Computed values

Q: What does r²SCAN molecular dynamics give for one impact of a neutral 75 eV Ar atom on bare Mo(110) (incident along the normal, aimed at a point 0.1 Å from the highest Mo atom, on a line that passes 0.10 Å from Mo at the top and 1.47 Å from Mo 2.1 Å below the top, slab at 0 K, depths below the host's highest atom, negative above it) (remark: one trajectory, not a mean)?
A: The change in potential energy ΔU at t = 682.9 fs is 12.15 eV.

Q: What does r²SCAN molecular dynamics give for the recoil ejection of TiCl2 from the surface of (100) surface of TiN, initially bare, where 2.8 N per nm² are each replaced by 3 Cl (11.29 eV recoil along the outward surface normal applied to TiCl2 as a unit, bridging ligands included, 3 Ti-N and 5 Cl-Ti surface bonds, Ti 2.69 Å beneath the topmost atom, 0.71 nm² supercell, T = 0 K, single MD trajectory)?
A: The change in potential energy ΔU at t = 133.52 fs is 6.68 eV, the change in potential energy ΔU at t = 161.01 fs is 6.53 eV, the change in potential energy ΔU at t = 191.89 fs is 6.70 eV, the change in potential energy ΔU at t = 227.66 fs is 7.04 eV, the change in potential energy ΔU at t = 269.77 fs is 6.90 eV and the change in potential energy ΔU at t = 320.02 fs is 6.91 eV.

Q: What does r²SCAN molecular dynamics give for the recoil ejection of Al2Cl6 from the surface of initially bare Al(111), then modified (added Cl: 14.5 per nm²) (kick along the outward normal to the group Al2Cl6 as a whole, which has 1 Al-Cl bond to the surface and whose Al lies 1.21 Å below the highest atom, 0.83 nm² cell at 0 K, one trajectory after a recoil of 4.544 eV) (remark: the fragment may still share charge with the slab where its flight was stopped)?
A: The change in potential energy ΔU at t = 31.23 fs is 0.51 eV, the change in potential energy ΔU at t = 62.4 fs is 0.95 eV, the change in potential energy ΔU at t = 101.36 fs is 1.18 eV, the change in potential energy ΔU at t = 140.32 fs is 1.49 eV, the change in potential energy ΔU at t = 179.27 fs is 1.88 eV and the change in potential energy ΔU at t = 222.13 fs is 1.87 eV.

Task: estimate the r²SCAN molecular dynamics result for the recoil ejection of ZnF from the surface of wurtzite ZnO(10-10), initially bare, with O replaced by 2 F at 6.0 per nm² (collective outward surface-normal recoil of 12.09 eV on ZnF with its co-shared ligands, 1 Zn-O, 2 Zn-F and 1 F-Zn substrate bonds, Zn 0.75 Å below the highest atom, 1.34 nm² cell, 0 K, one trajectory) (remark: may be off, as the trajectory didn't conserve energy well).
Answer: change in potential energy ΔU at t = 9.93 fs 0.85 eV, change in potential energy ΔU at t = 20.69 fs 2.01 eV, change in potential energy ΔU at t = 31.98 fs 3.21 eV, change in potential energy ΔU at t = 44.39 fs 4.34 eV, change in potential energy ΔU at t = 58.72 fs 5.51 eV and change in potential energy ΔU at t = 73.52 fs 6.36 eV

Task: estimate the r²SCAN molecular dynamics result for the recoil ejection of AlF from the surface of F-bearing amorphous Al2O3, rearranged (single trajectory, recoil energy 18.28 eV, whole AlF group kicked along the outward surface normal, 3 Al–O bonds to the surface, group's Al atom 1.40 Å below the topmost atom, 1.11 nm² cell, 0 K) (remark: a learned potential made the glass).
Answer: change in potential energy ΔU at t = 6.18 fs 1.56 eV, change in potential energy ΔU at t = 12.52 fs 4.32 eV, change in potential energy ΔU at t = 19.33 fs 6.99 eV, change in potential energy ΔU at t = 28.59 fs 9.53 eV, change in potential energy ΔU at t = 38.4 fs 10.86 eV and change in potential energy ΔU at t = 49.38 fs 11.77 eV

Task: estimate the r²SCAN molecular dynamics result for the recoil ejection of H2O from the surface of rearranged form of bare monoclinic HfO2(001), then modified (added HCl: 11.4 per nm²) (kick along the outward normal to the group H2O as a whole, which has 1 O-Hf bond to the surface and whose O lies 2.31 Å below the highest atom, 1.06 nm² cell at 0 K, one trajectory after a recoil of 1.796 eV) (remark: may be off, as the trajectory didn't conserve energy well).
Answer: change in potential energy ΔU at t = 11.8 fs 0.19 eV, change in potential energy ΔU at t = 25.3 fs 0.56 eV, change in potential energy ΔU at t = 40.3 fs 0.91 eV, change in potential energy ΔU at t = 59.8 fs 1.22 eV, change in potential energy ΔU at t = 85.3 fs 1.42 eV and change in potential energy ΔU at t = 119.8 fs 1.46 eV

Q: What does r²SCAN molecular dynamics give for one impact of a neutral 35 eV Ar atom on bare Si0.5Ge0.5(100), with buckled dimers (p(2×2)) (incident along the normal, on a line that passes 0.80 Å from Ge at the top and 1.81 Å from Ge 1.5 Å below the top, slab at 0 K, depths below the host's highest atom, negative above it) (remark: one trajectory, not a mean)?
A: The change in potential energy ΔU at t = 29.5 fs is 6.32 eV, the change in potential energy ΔU at t = 37.5 fs is 3.41 eV, the change in potential energy ΔU at t = 60.6 fs is 7.04 eV, the change in potential energy ΔU at t = 102.7 fs is 14.32 eV, the change in potential energy ΔU at t = 135.7 fs is 19.39 eV and the change in potential energy ΔU at t = 182.9 fs is 22.90 eV.

Task: estimate the r²SCAN molecular dynamics result for one impact of a neutral 50 eV Ar atom on dimerized Si(100) (2×1) with a single H chemisorbed on every dimer atom (normal incidence aimed 0.35 Å from H and 0.28 Å from Si, the first 1.4 Å above the top and the second at the top, slab at 0 K, host's highest atom as depth zero with negative values above it) (remark: one trajectory, not a mean).
Answer: change in potential energy ΔU at t = 23.9 fs 18.34 eV, change in potential energy ΔU at t = 34.4 fs 9.16 eV, change in potential energy ΔU at t = 97.6 fs 29.12 eV, change in potential energy ΔU at t = 192.2 fs 23.98 eV, change in potential energy ΔU at t = 242.8 fs 21.36 eV and change in potential energy ΔU at t = 311 fs 21.04 eV

Task: estimate the r²SCAN molecular dynamics result for one impact of a neutral 35 eV Ar atom on unsupported ML h-BN (0° incidence (along the surface normal), flight line 0.71 Å from B and 0.73 Å from N in the top plane, slab temperature 0 K, depth = distance below the highest host atom, negative if above) (remark: one trajectory, not a mean).
Answer: change in potential energy ΔU at t = 64.5 fs 18.99 eV, change in potential energy ΔU at t = 105 fs 18.33 eV, change in potential energy ΔU at t = 141.1 fs 14.41 eV, change in potential energy ΔU at t = 176 fs 17.13 eV, change in potential energy ΔU at t = 208 fs 17.59 eV and change in potential energy ΔU at t = 249.4 fs 13.87 eV

Task: estimate the r²SCAN molecular dynamics result for the recoil ejection of H from the surface of initially bare Cu(111), then modified (added H: 13.7 per nm²) (kick along the outward normal to the H atom, which has 3 H-Cu bonds to the surface and is outermost, 0.66 nm² cell at 0 K, one trajectory after a recoil of 2.76 eV).
Answer: change in potential energy ΔU at t = 2.42 fs 0.56 eV, change in potential energy ΔU at t = 5.38 fs 1.60 eV, change in potential energy ΔU at t = 9.9 fs 2.32 eV and change in potential energy ΔU at t = 15.62 fs 2.53 eV

Q: What does r²SCAN molecular dynamics give for one impact of a neutral 50 eV Ar atom on bare α-quartz SiO2(0001), closed by siloxane bridges (incident along the normal, on a line that passes 1.66 Å from O at the top and 1.59 Å from O 0.2 Å below the top, slab at 0 K, depths below the host's highest atom, negative above it) (remark: the total energy wasn't well conserved; one trajectory, not a mean)?
A: The change in potential energy ΔU at t = 0.8 fs is -0.03 eV, the change in potential energy ΔU at t = 5 fs is 0.15 eV, the change in potential energy ΔU at t = 9.2 fs is 1.42 eV, the change in potential energy ΔU at t = 13.5 fs is 6.04 eV, the change in potential energy ΔU at t = 18.2 fs is 11.57 eV and the change in potential energy ΔU at t = 23.3 fs is 10.05 eV.

Task: estimate the r²SCAN molecular dynamics result for the recoil ejection of SiCl(NH2) from the surface of rearranged form of amorphous Si3N4 with NH2 and NH, then modified (added HCl: 3.4 per nm²) (kick along the outward normal to the group SiCl(NH2) as a whole, which has 2 Si-N bonds to the surface and whose Si lies 1.89 Å below the highest atom, 1.16 nm² cell at 0 K, one trajectory after a recoil of 17.62 eV) (remark: a learned potential made the glass).
Answer: change in potential energy ΔU at t = 8.23 fs 2.22 eV, change in potential energy ΔU at t = 16.82 fs 5.15 eV, change in potential energy ΔU at t = 27.31 fs 8.08 eV, change in potential energy ΔU at t = 40.81 fs 10.44 eV, change in potential energy ΔU at t = 56.99 fs 11.60 eV and change in potential energy ΔU at t = 74.47 fs 11.09 eV